SnSi5C6 in P3m1, +1.5% biaxial strain in the (10-10) plane, other dimensions held by DFT (PBEsol) → ΔE vs. the undeformed cell 7.896 meV per atom, mean in-plane stress (negative in compression) 7.378 GPa